First-principles data

Ag2CdGeSe4 (I-4), temperature: 600, bands: hse06, carriers: electrons, doping: 19 by AMSET without the carriers' screening of phonons (r²SCAN's bands fitted to HSE06's, with spin-orbit coupling) -> mobility of electrons at 600 K by AMSET 226 cm²/(V s), mobility of electrons at 600 K by AMSET along the second-best axis 219 cm²/(V s), share of polar phonons in the pure crystal's scattering of electrons at 600 K 93 %, rate at which polar phonons scatter electrons in the pure crystal at 600 K 53.6 per ps, mobility with 10¹⁹ electrons per cm³ at 600 K by AMSET 160 cm²/(V s), conductivity with 10¹⁹ electrons per cm³ at 600 K by AMSET 257 S/cm
Cu₂CdGeSeS₃ (Cm, no. 8) by AMSET without the carriers' screening of phonons (r²SCAN's bands fitted to HSE06's, with spin-orbit coupling) -> mobility of electrons at 600 K by AMSET 187 cm²/(V s), peak power factor with electrons at 600 K by AMSET 6.7 μW/(cm K²), Seebeck coefficient with 10¹⁹ electrons per cm³ at 600 K by AMSET -176 μV/K, peak figure of merit with electrons at 600 K for an assumed lattice 0.32, mobility of electrons at 600 K by AMSET along the second-best axis 172 cm²/(V s), rate at which polar phonons scatter electrons in the pure crystal at 600 K 46.3 per ps
ordered K₀.₅Na₀.₅MgSi₂O₅F (C2/m, no. 12) by AMSET without the carriers' screening of phonons (r²SCAN's bands fitted to HSE06's, with spin-orbit coupling) -> mobility of electrons at 600 K by AMSET 6 cm²/(V s), peak power factor with electrons at 600 K by AMSET 1.1 μW/(cm K²), Seebeck coefficient with 10¹⁹ electrons per cm³ at 600 K by AMSET -280 μV/K, peak figure of merit with electrons at 600 K for an assumed lattice 0.06, mobility of electrons at 600 K by AMSET along the second-best axis 6 cm²/(V s), rate at which polar phonons scatter electrons in the pure crystal at 600 K 543.4 per ps
K₂AuP (Cmcm, no. 63) by AMSET without the carriers' screening of phonons (r²SCAN's bands fitted to HSE06's, with spin-orbit coupling) -> mobility of electrons at 600 K by AMSET 19 cm²/(V s), peak power factor with electrons at 600 K by AMSET 4.1 μW/(cm K²), Seebeck coefficient with 10¹⁹ electrons per cm³ at 600 K by AMSET -290 μV/K, peak figure of merit with electrons at 600 K for an assumed lattice 0.20, mobility of electrons at 600 K by AMSET along the second-best axis 8 cm²/(V s), rate at which polar phonons scatter electrons in the pure crystal at 600 K 257.0 per ps
Ag₂MgGeO₄ (I4̄, no. 82) by AMSET without the carriers' screening of phonons (r²SCAN's bands fitted to HSE06's, with spin-orbit coupling) -> mobility of electrons at 600 K by AMSET 18 cm²/(V s), peak power factor with electrons at 600 K by AMSET 2.1 μW/(cm K²), Seebeck coefficient with 10¹⁹ electrons per cm³ at 600 K by AMSET -245 μV/K, peak figure of merit with electrons at 600 K for an assumed lattice 0.11, mobility of electrons at 600 K by AMSET along the second-best axis 18 cm²/(V s), rate at which polar phonons scatter electrons in the pure crystal at 600 K 265.5 per ps
ordered Mg₀.₂₅Hg₀.₂₅Cd₀.₅Se (I4̄2m, no. 121) by AMSET without the carriers' screening of phonons (r²SCAN's bands fitted to HSE06's, with spin-orbit coupling) -> mobility of electrons at 600 K by AMSET 98 cm²/(V s), peak power factor with electrons at 600 K by AMSET 3.1 μW/(cm K²), Seebeck coefficient with 10¹⁹ electrons per cm³ at 600 K by AMSET -154 μV/K, peak figure of merit with electrons at 600 K for an assumed lattice 0.16, mobility of electrons at 600 K by AMSET along the second-best axis 97 cm²/(V s), rate at which polar phonons scatter electrons in the pure crystal at 600 K 117.2 per ps
Ag2SiSe3 (Cmc21) by AMSET without the carriers' screening of phonons (r²SCAN's bands fitted to HSE06's, with spin-orbit coupling) -> mobility of electrons at 600 K by AMSET 112 cm²/(V s), Seebeck coefficient with 10¹⁹ electrons per cm³ at 600 K by AMSET -177 μV/K, mobility of electrons at 600 K by AMSET along the second-best axis 98 cm²/(V s), rate at which polar phonons scatter electrons in the pure crystal at 600 K 78.6 per ps, share of polar phonons in the pure crystal's scattering of electrons at 600 K 93 %, ratio of the best axis's peak power factor with electrons at 600 K by AMSET to the worst axis's at that doping 1.9
CuHg₂AlS₄ (I4̄, no. 82) by AMSET without the carriers' screening of phonons (r²SCAN's bands fitted to HSE06's, with spin-orbit coupling) -> mobility of electrons at 600 K by AMSET 77 cm²/(V s), peak power factor with electrons at 600 K by AMSET 3.4 μW/(cm K²), Seebeck coefficient with 10¹⁹ electrons per cm³ at 600 K by AMSET -175 μV/K, peak figure of merit with electrons at 600 K for an assumed lattice 0.17, mobility of electrons at 600 K by AMSET along the second-best axis 80 cm²/(V s), rate at which polar phonons scatter electrons in the pure crystal at 600 K 116.1 per ps
MgHfN₂ (I4₁/amd, no. 141) by AMSET without the carriers' screening of phonons (r²SCAN's bands fitted to HSE06's, with spin-orbit coupling) -> mobility of electrons at 600 K by AMSET 64 cm²/(V s), peak power factor with electrons at 600 K by AMSET 4.3 μW/(cm K²), Seebeck coefficient with 10¹⁹ electrons per cm³ at 600 K by AMSET -209 μV/K, peak figure of merit with electrons at 600 K for an assumed lattice 0.21, mobility of electrons at 600 K by AMSET along the second-best axis 88 cm²/(V s), rate at which polar phonons scatter electrons in the pure crystal at 600 K 95.5 per ps
β-GaS (P6₃/mmc, no. 194) by AMSET without the carriers' screening of phonons (r²SCAN's bands fitted to HSE06's, with spin-orbit coupling) -> mobility of electrons at 600 K by AMSET 36 cm²/(V s), peak power factor with electrons at 600 K by AMSET 23.8 μW/(cm K²), Seebeck coefficient with 10¹⁹ electrons per cm³ at 600 K by AMSET -424 μV/K, peak figure of merit with electrons at 600 K for an assumed lattice 0.85, mobility of electrons at 600 K by AMSET along the second-best axis 40 cm²/(V s), rate at which polar phonons scatter electrons in the pure crystal at 600 K 91.5 per ps
Ag₃TaS₄ (P4̄3m, no. 215) by AMSET without the carriers' screening of phonons (r²SCAN's bands fitted to HSE06's, with spin-orbit coupling) -> mobility of electrons at 600 K by AMSET 28 cm²/(V s), peak power factor with electrons at 600 K by AMSET 5.7 μW/(cm K²), Seebeck coefficient with 10¹⁹ electrons per cm³ at 600 K by AMSET -371 μV/K, peak figure of merit with electrons at 600 K for an assumed lattice 0.28, mobility of electrons at 600 K by AMSET along the second-best axis 28 cm²/(V s), rate at which polar phonons scatter electrons in the pure crystal at 600 K 54.0 per ps
Na₂ZnS₂ (Ibam, no. 72) by AMSET without the carriers' screening of phonons (r²SCAN's bands fitted to HSE06's, with spin-orbit coupling) -> mobility of electrons at 600 K by AMSET 20 cm²/(V s), peak power factor with electrons at 600 K by AMSET 1.8 μW/(cm K²), Seebeck coefficient with 10¹⁹ electrons per cm³ at 600 K by AMSET -222 μV/K, peak figure of merit with electrons at 600 K for an assumed lattice 0.09, mobility of electrons at 600 K by AMSET along the second-best axis 20 cm²/(V s), rate at which polar phonons scatter electrons in the pure crystal at 600 K 313.7 per ps
K₃P (P6₃/mmc, no. 194) by AMSET without the carriers' screening of phonons (r²SCAN's bands fitted to HSE06's, with spin-orbit coupling) -> mobility of electrons at 600 K by AMSET 38 cm²/(V s), peak power factor with electrons at 600 K by AMSET 2.5 μW/(cm K²), Seebeck coefficient with 10¹⁹ electrons per cm³ at 600 K by AMSET -202 μV/K, peak figure of merit with electrons at 600 K for an assumed lattice 0.13, mobility of electrons at 600 K by AMSET along the second-best axis 34 cm²/(V s), rate at which polar phonons scatter electrons in the pure crystal at 600 K 197.9 per ps
ZnIn₂SnP₄ (I4̄, no. 82), temperature: 600, bands: hse06, carriers: electrons, doping: 19 by AMSET without the carriers' screening of phonons (r²SCAN's bands fitted to HSE06's, with spin-orbit coupling) -> mobility of electrons at 600 K by AMSET 606 cm²/(V s), mobility of electrons at 600 K by AMSET along the second-best axis 610 cm²/(V s), share of polar phonons in the pure crystal's scattering of electrons at 600 K 94 %, rate at which polar phonons scatter electrons in the pure crystal at 600 K 20.9 per ps, mobility with 10¹⁹ electrons per cm³ at 600 K by AMSET 297 cm²/(V s), conductivity with 10¹⁹ electrons per cm³ at 600 K by AMSET 476 S/cm
cinnabar-type HgSe (P3₂21, no. 154), temperature: 600, carriers: electrons, doping: 19 by AMSET, without screening, in r²SCAN with spin-orbit coupling -> mobility of electrons at 600 K by AMSET 24 cm²/(V s), Seebeck coefficient with 10¹⁹ electrons per cm³ at 600 K by AMSET -305 μV/K, peak power factor with electrons at 600 K by AMSET 7.1 μW/(cm K²)
chalcopyrite CuGaS₂ by AMSET without the carriers' screening of phonons (r²SCAN's bands fitted to HSE06's, with spin-orbit coupling) -> mobility of electrons at 600 K by AMSET 156 cm²/(V s), peak power factor with electrons at 600 K by AMSET 6.1 μW/(cm K²), Seebeck coefficient with 10¹⁹ electrons per cm³ at 600 K by AMSET -190 μV/K, peak figure of merit with electrons at 600 K for an assumed lattice 0.30, mobility of electrons at 600 K by AMSET along the second-best axis 153 cm²/(V s), rate at which polar phonons scatter electrons in the pure crystal at 600 K 46.5 per ps
ZnAl₂GeN₄ (I4̄2m, no. 121) by AMSET without the carriers' screening of phonons (r²SCAN's bands fitted to HSE06's, with spin-orbit coupling) -> mobility of electrons at 600 K by AMSET 106 cm²/(V s), peak power factor with electrons at 600 K by AMSET 3.9 μW/(cm K²), Seebeck coefficient with 10¹⁹ electrons per cm³ at 600 K by AMSET -200 μV/K, peak figure of merit with electrons at 600 K for an assumed lattice 0.20, mobility of electrons at 600 K by AMSET along the second-best axis 116 cm²/(V s), rate at which polar phonons scatter electrons in the pure crystal at 600 K 49.9 per ps
ZnIn2Se4 (I-4) by AMSET without the carriers' screening of phonons (r²SCAN's bands fitted to HSE06's, with spin-orbit coupling) -> mobility of electrons at 600 K by AMSET 105 cm²/(V s), peak power factor with electrons at 600 K by AMSET 4.0 μW/(cm K²), Seebeck coefficient with 10¹⁹ electrons per cm³ at 600 K by AMSET -172 μV/K, peak figure of merit with electrons at 600 K for an assumed lattice 0.20, mobility of electrons at 600 K by AMSET along the second-best axis 109 cm²/(V s), rate at which polar phonons scatter electrons in the pure crystal at 600 K 89.4 per ps
Cu₃VSe₄ (P4̄3m, no. 215), temperature: 600, carriers: electrons, doping: 19 by AMSET, without screening, in r²SCAN with spin-orbit coupling -> mobility of electrons at 600 K by AMSET 10 cm²/(V s), Seebeck coefficient with 10¹⁹ electrons per cm³ at 600 K by AMSET -553 μV/K, peak power factor with electrons at 600 K by AMSET 13.3 μW/(cm K²)
Sn3S4 (C2/m) by AMSET without the carriers' screening of phonons (r²SCAN's bands fitted to HSE06's, with spin-orbit coupling) -> mobility of electrons at 600 K by AMSET 85 cm²/(V s), peak power factor with electrons at 600 K by AMSET 6.8 μW/(cm K²), Seebeck coefficient with 10¹⁹ electrons per cm³ at 600 K by AMSET -224 μV/K, peak figure of merit with electrons at 600 K for an assumed lattice 0.31, mobility of electrons at 600 K by AMSET along the second-best axis 51 cm²/(V s), rate at which polar phonons scatter electrons in the pure crystal at 600 K 86.7 per ps
MgZn₂Se₃ (Cmc2₁, no. 36), temperature: 600, bands: hse06, carriers: electrons, doping: 19 by AMSET without the carriers' screening of phonons (r²SCAN's bands fitted to HSE06's, with spin-orbit coupling) -> mobility of electrons at 600 K by AMSET 102 cm²/(V s), mobility of electrons at 600 K by AMSET along the second-best axis 104 cm²/(V s), share of polar phonons in the pure crystal's scattering of electrons at 600 K 96 %, rate at which polar phonons scatter electrons in the pure crystal at 600 K 92.9 per ps, mobility with 10¹⁹ electrons per cm³ at 600 K by AMSET 77 cm²/(V s), conductivity with 10¹⁹ electrons per cm³ at 600 K by AMSET 123 S/cm
MgZn4Se5 (I-4), temperature: 600, bands: hse06, carriers: electrons, doping: 19 by AMSET without the carriers' screening of phonons (r²SCAN's bands fitted to HSE06's, with spin-orbit coupling) -> mobility of electrons at 600 K by AMSET 118 cm²/(V s), mobility of electrons at 600 K by AMSET along the second-best axis 119 cm²/(V s), share of polar phonons in the pure crystal's scattering of electrons at 600 K 97 %, rate at which polar phonons scatter electrons in the pure crystal at 600 K 87.9 per ps, mobility with 10¹⁹ electrons per cm³ at 600 K by AMSET 89 cm²/(V s), conductivity with 10¹⁹ electrons per cm³ at 600 K by AMSET 143 S/cm
ordered Cs₁.₅Na₀.₅S (P2₁/m, no. 11), temperature: 600, bands: hse06, carriers: electrons, doping: 19 by AMSET without the carriers' screening of phonons (r²SCAN's bands fitted to HSE06's, with spin-orbit coupling) -> mobility of electrons at 600 K by AMSET 12 cm²/(V s), mobility of electrons at 600 K by AMSET along the second-best axis 12 cm²/(V s), share of polar phonons in the pure crystal's scattering of electrons at 600 K 99 %, rate at which polar phonons scatter electrons in the pure crystal at 600 K 411.4 per ps, mobility with 10¹⁹ electrons per cm³ at 600 K by AMSET 10 cm²/(V s), conductivity with 10¹⁹ electrons per cm³ at 600 K by AMSET 17 S/cm
NaSb₃O₄Br₂ (Amm2, no. 38) by AMSET without the carriers' screening of phonons (r²SCAN's bands fitted to HSE06's, with spin-orbit coupling) -> mobility of electrons at 600 K by AMSET 6 cm²/(V s), peak power factor with electrons at 600 K by AMSET 2.5 μW/(cm K²), Seebeck coefficient with 10¹⁹ electrons per cm³ at 600 K by AMSET -326 μV/K, peak figure of merit with electrons at 600 K for an assumed lattice 0.12, mobility of electrons at 600 K by AMSET along the second-best axis 8 cm²/(V s), rate at which polar phonons scatter electrons in the pure crystal at 600 K 418.2 per ps
ordered MgTe₀.₈S₀.₂ (I4̄m2, no. 119) by AMSET without the carriers' screening of phonons (r²SCAN's bands fitted to HSE06's, with spin-orbit coupling) -> mobility of electrons at 600 K by AMSET 45 cm²/(V s), peak power factor with electrons at 600 K by AMSET 2.3 μW/(cm K²), Seebeck coefficient with 10¹⁹ electrons per cm³ at 600 K by AMSET -207 μV/K, peak figure of merit with electrons at 600 K for an assumed lattice 0.13, mobility of electrons at 600 K by AMSET along the second-best axis 47 cm²/(V s), rate at which polar phonons scatter electrons in the pure crystal at 600 K 125.9 per ps
CuZnGaSe₃ (Cm, no. 8), temperature: 600, bands: hse06, carriers: electrons, doping: 19 by AMSET without the carriers' screening of phonons (r²SCAN's bands fitted to HSE06's, with spin-orbit coupling) -> mobility of electrons at 600 K by AMSET 280 cm²/(V s), mobility of electrons at 600 K by AMSET along the second-best axis 285 cm²/(V s), share of polar phonons in the pure crystal's scattering of electrons at 600 K 95 %, rate at which polar phonons scatter electrons in the pure crystal at 600 K 40.0 per ps, mobility with 10¹⁹ electrons per cm³ at 600 K by AMSET 180 cm²/(V s), conductivity with 10¹⁹ electrons per cm³ at 600 K by AMSET 288 S/cm
CuCdAlTe₃ (C222₁, no. 20), temperature: 600, bands: hse06, carriers: electrons, doping: 19 by AMSET without the carriers' screening of phonons (r²SCAN's bands fitted to HSE06's, with spin-orbit coupling) -> mobility of electrons at 600 K by AMSET 264 cm²/(V s), mobility of electrons at 600 K by AMSET along the second-best axis 268 cm²/(V s), share of polar phonons in the pure crystal's scattering of electrons at 600 K 94 %, rate at which polar phonons scatter electrons in the pure crystal at 600 K 41.7 per ps, mobility with 10¹⁹ electrons per cm³ at 600 K by AMSET 173 cm²/(V s), conductivity with 10¹⁹ electrons per cm³ at 600 K by AMSET 277 S/cm
Zn2TeS (I-42d), temperature: 600, bands: hse06, carriers: electrons, doping: 19 by AMSET without the carriers' screening of phonons (r²SCAN's bands fitted to HSE06's, with spin-orbit coupling) -> mobility of electrons at 600 K by AMSET 143 cm²/(V s), mobility of electrons at 600 K by AMSET along the second-best axis 138 cm²/(V s), share of polar phonons in the pure crystal's scattering of electrons at 600 K 95 %, rate at which polar phonons scatter electrons in the pure crystal at 600 K 68.0 per ps, mobility with 10¹⁹ electrons per cm³ at 600 K by AMSET 104 cm²/(V s), conductivity with 10¹⁹ electrons per cm³ at 600 K by AMSET 166 S/cm
sulvanite-type Cu₃VTe₄, temperature: 600, carriers: electrons, doping: 19 by AMSET, without screening, in r²SCAN with spin-orbit coupling -> mobility of electrons at 600 K by AMSET 10 cm²/(V s), Seebeck coefficient with 10¹⁹ electrons per cm³ at 600 K by AMSET -623 μV/K, peak power factor with electrons at 600 K by AMSET 38.7 μW/(cm K²)
TeSe₃O (P1, no. 1) by AMSET without the carriers' screening of phonons (r²SCAN's bands fitted to HSE06's, with spin-orbit coupling) -> mobility of electrons at 600 K by AMSET 2 cm²/(V s), peak power factor with electrons at 600 K by AMSET 3.3 μW/(cm K²), Seebeck coefficient with 10¹⁹ electrons per cm³ at 600 K by AMSET -484 μV/K, peak figure of merit with electrons at 600 K for an assumed lattice 0.18, mobility of electrons at 600 K by AMSET along the second-best axis 2 cm²/(V s), rate at which polar phonons scatter electrons in the pure crystal at 600 K 371.4 per ps
BeCdSi2As4 (I-4) by AMSET without the carriers' screening of phonons (r²SCAN's bands fitted to HSE06's, with spin-orbit coupling) -> mobility of electrons at 600 K by AMSET 158 cm²/(V s), peak power factor with electrons at 600 K by AMSET 65.0 μW/(cm K²), Seebeck coefficient with 10¹⁹ electrons per cm³ at 600 K by AMSET -419 μV/K, peak figure of merit with electrons at 600 K for an assumed lattice 1.85, mobility of electrons at 600 K by AMSET along the second-best axis 147 cm²/(V s), rate at which polar phonons scatter electrons in the pure crystal at 600 K 23.6 per ps
ordered SnSe₀.₅S₀.₅ (Pmc2₁, no. 26), temperature: 600, bands: hse06, carriers: electrons, doping: 19 by AMSET without the carriers' screening of phonons (r²SCAN's bands fitted to HSE06's, with spin-orbit coupling) -> mobility of electrons at 600 K by AMSET 77 cm²/(V s), mobility of electrons at 600 K by AMSET along the second-best axis 90 cm²/(V s), share of polar phonons in the pure crystal's scattering of electrons at 600 K 97 %, rate at which polar phonons scatter electrons in the pure crystal at 600 K 82.0 per ps, mobility with 10¹⁹ electrons per cm³ at 600 K by AMSET 69 cm²/(V s), conductivity with 10¹⁹ electrons per cm³ at 600 K by AMSET 110 S/cm